Simulation summary

At the DFT-r2SCAN level, an O atom (neighbours Ga at 1.85 Å (which has 4 O), Ga at 1.90 Å (3 O), Zn at 2.27 Å (5 O), In at 2.36 Å (5 O); 2.69 Å from the defect) at an O vacancy (charge +1; the missing O was bonded to 2 In and 1 Ga; nearest metals Ga at 1.9 Å, In at 2.1 Å, In at 3.0 Å, Ga at 3.7 Å and Ga at 3.7 Å) in amorphous InGaZnO4 (remark: a learned potential made the glass; it may ionize in a larger cell; this form is never the stable one in HSE06) shows a s-orbital spin population in the atom's PAW sphere of 0.014 electrons and an on-site p spin magnetisation within the PAW radius of 0.067 electrons.